r²SCAN run on HfPo (10-10) (P6_3/mmc), film thickness 12.8 Å finished: nearest-neighbor distance averaged over all atoms = 3.014 angstrom, slab thickness d between the centres of the outermost atoms = 13.36 angstrom, closest atom–atom distance = 3.007 angstrom
r²SCAN run on BaCuGa2 intermetallic (Cmcm), (001)-oriented surface, film thickness 14.2 Å finished: nearest-neighbor distance averaged over all atoms = 2.673 angstrom, slab thickness d between the centres of the outermost atoms = 12.53 angstrom, closest atom–atom distance = 2.378 angstrom
r²SCAN run on NbO-type WN (110), film thickness 6.7 Å finished: nearest-neighbor distance averaged over all atoms = 1.914 angstrom, slab thickness d between the centres of the outermost atoms = 5.455 angstrom, closest atom–atom distance = 1.885 angstrom
PBEsol run on KBr2 (potassium bromide) (C2/m), (010)-oriented surface, film thickness 9.8 Å finished: nearest-neighbor distance averaged over all atoms = 2.866 angstrom, slab thickness d between the centres of the outermost atoms = 8.637 angstrom, closest atom–atom distance = 2.550 angstrom